Compound & Space group & Functional & Result \\
\hline
CaPa2HfO8 & P-42m & r2SCAN & V/N 12.6 Å³ per atom \\
ScHBr2 & P63/mmc & r2SCAN & modulus of rigidity 14 GPa; Young's modulus E 36 GPa \\